Calculated properties

Calculations on monoclinic Ir1 O6 Y2 (P2_1/c, monoclinic) with r²SCAN, with faces that a learned potential relaxed and DFT didn't yield a formation energy of a 5 nm nanoparticle from MLIP-relaxed slabs (no DFT relaxation) of -2.365 eV per atom.